DFT results

r²SCAN run on RbLi3S2 (space group C2/m, No. 12) finished: density = 2.289 g/cm^3, mean nearest-neighbor separation = 2.512 angstrom, unit-cell parameter a = 15.98 angstrom, lattice parameter b = 4.148 angstrom, lattice constant c = 8.179 angstrom, conventional unit-cell parameter β = 114.2 °